First-principles data

Q: What does PBEsol on HSE06 geometries give for Zn_Al–C_O in α-Al2O3 (charge 0, spin 1/2, about C1 symmetry, nucleus: Al with 6 O at 1.83 to 1.98 Å, 2.89 Å from the atom with the most spin) (remark: this charge is never the stable one; the sign means little, as η is near 1)?
A: The quadrupole coupling eQVzz/h of ²⁷Al is 3.55 MHz.

Q: What does r2SCAN on HSE06 geometries give for S_N–Li_Al in aluminum nitride (AlN) (charge 0, spin 1/2, about Cs symmetry, nucleus: Al with 4 N at 1.87 to 1.90 Å, 1.9 Å from the atom with the most spin, mean of 2 alike)?
A: The quadrupole coupling eQVzz/h of ²⁷Al is 5.20 MHz and the net spin on the atom (in its Voronoi cell) is -0.004 electrons.